Simulation summary

- BiRb2Cl3F2 (space group No. 11): r²SCAN+rVV10 V/N 25.8 Å³ per atom
- Nb2Na2TeS3 (space group No. 160): r²SCAN V/N 19.5 Å³ per atom